Simulation summary

Ti3TcO [P4/nmm, tetragonal]
functional: GGA-PBEsol
ΔEf: -1.29 eV/atom

Cs3InSb2 [C2/m, monoclinic]
functional: r2SCAN+rVV10
ΔEf: -0.61 eV/atom

Sr2TiO3 [Immm]
functional: r²SCAN
ΔEf: -2.93 eV/atom

La2Lu5Pd4 [I4/mmm, tetragonal]
functional: r²SCAN
ΔEf: -0.66 eV/atom